Calculated properties

β-Ga2O3 (C2/m), In on Ga's site next to interstitial Li, charge +1, on the Ga site with 6 O at 1.94 to 2.07 Å, atom: Li with 4 O at 1.74 to 2.28 Å and 3 Ga at 2.33 to 2.56 Å, part of the defect / PBEsol ΔSCF on r²SCAN geometries (remark: such values missed their lab check, which had only other elements) / core-level Li 1s binding-energy shift (relative to Li on Ga's site at charge -2) 1.94 eV